formula & space group & case & method & remark & result \\
\hline
AlSc & No. 221 & free-standing 1.36 nm diameter [110] nanowire, 36 atoms/cell, cell formula Al$_{18}$Sc$_{18}$ & RPBE on rescaled r²SCAN geometries & functionals differ widely on its moments & DOS at E$_{F}$ 0.657 states/(eV atom) \\
aminated (001) surface of monoclinic HfO$_{2}$ with 3.8 bridging NH$_{2}$ and 3.8 bridging OH groups per nm² & - & F atom (in F5W; bonded to W; accepting an H bond from N, accepting an H bond from O; one of 4 alike) of reacted WF6 (split into F5H2NW (with NH2 from the slab, on Hf and O) and F (on Hf)), surface coverage 0.95 nm⁻² & HSE06 ΔSCF on r²SCAN+rVV10 geometries & not checked against measurements; the surface is metastable, as it has a lower form; other products may be lower & F 1s binding energy shift relative to F bonded to W in gas-phase WF$_{6}$ -3.69 eV \\
bare GaAs(110) & - & Ga atom (in C4H10Ga; bonded to 2 C, and to 2 As of the surface) of reacted GaEt3 (split into C4H10Ga (on As) and C2H5 (on Ga)), coverage 0.74 per nm² & HSE06 ΔSCF on r²SCAN+rVV10 geometries & not checked against measurements; other products may be lower & Ga 2p3/2 core-level shift (CLS) vs. gas-phase TEGa Ga bonded to 3 C -0.95 eV \\
an O vacancy near the interface of amorphous La2O3 on amorphous SiO2 & - & 0.3 Å into the amorphous SiO2 from interface 1, at a site bonded to 2 La + 1 Si, Fermi level at the VBM of amorphous La2O3, against O2 molecules & hybrid DFT (HSE06) & one site in one model; not checked against measurements & formation energy (q = +1) 3.56 eV; formation energy (q = 0) 5.73 eV \\
cubic Dy$_2$O$_3$ & - & iron at the dysprosium position, substitutional site 8a, coordination number 6 with O ligands, mean bond length at the site 2.28 Å & DFT (r2SCAN) & - & Bader charge of the Fe atom in charge state +2 1.97 e; Bader charge of the Fe atom in charge state +1 1.91 e; Bader charge of the Fe atom in charge state 0 1.85 e; Bader charge of the Fe atom in charge state -1 1.40 e; Bader charge of the Fe atom in charge state -2 0.81 e \\
H/Si(100)-(2×1) at 1 ML coverage (one H on each dimerized Si) & - & band of the rock of CH3 bonded to C (mixed with the C-C stretch of CH3 bonded to C; the 3rd highest in wavenumber of 5 such; 5 modes per cell) at the reacting site after the step Si-H* + Mo(NtBu)2(NMe2)2 → Si-Mo(NtBu)2(NMe2)* + HNMe2, supercell cross-section 1.2 nm² & rev-vdW-DF2 & not checked against measurements; the product may have lower forms & IR intensity per cell from the dynamic dipole normal to the surface 0.1 km/mol \\
otherwise H-covered AlN(0001) & - & reaction AlCH3(g) + NH2* → NH(AlH(CH3))* (insertion in a surface bond) at a surface Al atom, H on three top atoms in four, a neighbouring Al bears H, 1.00 nm² cell & r²SCAN+rVV10 & the surface rearranged as it relaxed & ΔZPE of the transition state relative to the separated reactants -0.07 eV; ZPE correction to the reaction energy, separated reactants → product 0.00 eV \\
bare TiSi$_{2}$ (001) substrate (C54 phase) & - & Si atom (bonded to 2 Si and 2 Ti of the surface) of reacted SiCl2 (split into Si (on Si and Ti) and 2 × Cl (on Ti)), surface coverage 0.64 nm⁻² & r²SCAN on r²SCAN+rVV10 geometries & the thin slab distorts; the surface is metastable, as it has a lower form; other products may be lower & ground-state q$_{Bader}$(Si) -0.05 e; Bader charge on core-ionised Si, counting the hole's positive charge -1.23 e; extra electrons in the adsorbate's Bader volumes with the core hole relative to the ground state (overestimate of charge transfer) 2.19 \\
the reaction CH4* → CH3* + H* on Si-terminated tetragonal WSi2(112) precovered with 4.8 CH3 per nm² & - & 1.24 nm² cell & RPBE//rev-vdW-DF2 & - & E$_{TS}$ − E$_{IS}$, with the adsorbed reactant as initial state 2.65 eV; transition-state energy relative to the separately adsorbed products 1.49 eV; transition-state energy relative to the gas-phase reactant 2.75 eV; ΔΔE_TS (covered − clean, each vs. gas phase) 1.11 eV \\
RuCl4 adsorbed on Ru(0001) precovered with 13.8 Al per nm² & - & 1.02 nm² cell & optB88-vdW//rev-vdW-DF2 & the same calculation in rev-vdW-DF2 missed its lab check on clean surfaces & surface binding energy of the adsorbate, E$_{b}$ (negative if bound) -5.91 eV \\
SiBr$_{3}$Cl* → SiBr$_{2}$Cl* + Br* on the Mo/Si-terminated (110) surface of tetragonal MoSi$_{2}$ & - & - & rev-vdW-DF2 & this method missed its lab check; the barrier may be too low, as DFT didn't follow the whole path & E$_{TS}$ − E$_{IS}$, with the adsorbed reactant as initial state 0.24 eV; transition-state energy relative to the gas-phase reactant -2.23 eV \\
2 Cl at a regular Si–Si bond near the interface of SiO$_{2}$ on Si(001) [model 2] & - & Si side of interface 1, d = 1.9 Å & hybrid DFT (HSE06) & one site in one model; the defect moves or rebonds away from this site & integrated spin density in charge state -1 1 μ_B; Hirshfeld spin moment of the Si atom carrying the most spin, charge state -1 0.35 μ_B \\